DFT results

Al$_3$N$_5$NiSi [P2$_1$]; r²SCAN (remark: the magnetic order is undecided); magnetic moment 0.10 μ_B/atom